compound, symmetry, theory, modulus of rigidity (G) [GPa], Young's modulus E [GPa]
brannerite-type ZnV2O6, C2/m, r2SCAN+U, 38, 95
YTiB4, No. 191, r²SCAN, 213, 475
L12 LaPd3, No. 221, r²SCAN, 47, 124
SbSe2, No. 164, r2SCAN+rVV10, 13, 34